DFT results

TaU2 in P6/mmm | DFT (PBEsol) | mean density of states in a window of roughly ±0.2 eV centred on EF: 1.483 states/eV per atom | mean Fermi velocity ⟨vF⟩: 2.184 10⁵ m/s | Hill shear modulus: 130.1 GPa | Young's modulus (Voigt–Reuss–Hill average): 311.5 GPa | C11: 347.6 GPa | C12: 104.0 GPa